β-Li$_5$AlO$_4$, evaluated at temperature T = 300 K by r²SCAN → 3rd-order/2nd-order force ratio in percent for thermal displacements with classical statistics 19, percent of heat-carrying phonon scattering due to four-phonon processes 5, tunnelling contribution as a percentage of thermal conductivity 8
BaGa$_2$As$_2$ (space group P2$_1$/c), evaluated at temperature T = 300 K by r²SCAN+rVV10 → 3rd-order/2nd-order force ratio in percent for thermal displacements with classical statistics 20, percent of heat-carrying phonon scattering due to four-phonon processes 5, tunnelling contribution as a percentage of thermal conductivity 6
Ba$_2$AlNbO$_6$ (space group Fm$\bar{3}$m), evaluated at temperature T = 300 K by r²SCAN → 3rd-order/2nd-order force ratio in percent for thermal displacements with classical statistics 13, percent of heat-carrying phonon scattering due to four-phonon processes 4, tunnelling contribution as a percentage of thermal conductivity 6
ZrCl3 (space group C2/m), at 600 K by r²SCAN+rVV10 → 3rd-order/2nd-order force ratio in percent for thermal displacements with classical statistics 27, percent of heat-carrying phonon scattering due to four-phonon processes 23, tunnelling contribution as a percentage of thermal conductivity 14
TaPtAl (space group F$\bar{4}$3m), evaluated at temperature T = 600 K by r²SCAN → 3rd-order/2nd-order force ratio in percent for thermal displacements with classical statistics 17, percent of heat-carrying phonon scattering due to four-phonon processes 12, tunnelling contribution as a percentage of thermal conductivity 0.00
Y$_2$FeCrO$_6$ (space group P2$_1$/c), evaluated at temperature T = 600 K by r²SCAN+U → 3rd-order/2nd-order force ratio in percent for thermal displacements with classical statistics 20, percent of heat-carrying phonon scattering due to four-phonon processes 13, tunnelling contribution as a percentage of thermal conductivity 21
Mg$_2$HfO$_4$ (space group Fd$\bar{3}$m), evaluated at temperature T = 600 K by r²SCAN → 3rd-order/2nd-order force ratio in percent for thermal displacements with classical statistics 22, percent of heat-carrying phonon scattering due to four-phonon processes 7, tunnelling contribution as a percentage of thermal conductivity 10
V$_3$MoS$_8$ (space group Cm), evaluated at temperature T = 600 K by r²SCAN+rVV10 → 3rd-order/2nd-order force ratio in percent for thermal displacements with classical statistics 19, percent of heat-carrying phonon scattering due to four-phonon processes 7, tunnelling contribution as a percentage of thermal conductivity 2
Ca$_3$GaP$_3$ (space group Cmce), evaluated at temperature T = 300 K by r²SCAN → 3rd-order/2nd-order force ratio in percent for thermal displacements with classical statistics 19, percent of heat-carrying phonon scattering due to four-phonon processes 7, tunnelling contribution as a percentage of thermal conductivity 13
CoVO$_4$ (space group Cmcm), evaluated at temperature T = 600 K by r²SCAN+U → 3rd-order/2nd-order force ratio in percent for thermal displacements with classical statistics 19, percent of heat-carrying phonon scattering due to four-phonon processes 5, tunnelling contribution as a percentage of thermal conductivity 3
MnPtF$_6$ (space group R$\bar{3}$), evaluated at temperature T = 600 K by r²SCAN+U → 3rd-order/2nd-order force ratio in percent for thermal displacements with classical statistics 26, percent of heat-carrying phonon scattering due to four-phonon processes 20, tunnelling contribution as a percentage of thermal conductivity 14
NaEuGeO$_4$ (space group Pnma), evaluated at temperature T = 600 K by r²SCAN → 3rd-order/2nd-order force ratio in percent for thermal displacements with classical statistics 25, percent of heat-carrying phonon scattering due to four-phonon processes 10, tunnelling contribution as a percentage of thermal conductivity 21